crystal	space group	functional	remark	orientation-averaged κph at 300 K with all elements monoisotopic (Boltzmann transport, r2SCAN with a Hubbard U correction) [W/(m K)]
CuInVO5	P2_1/c	r2SCAN+U	without scattering by spins	3.36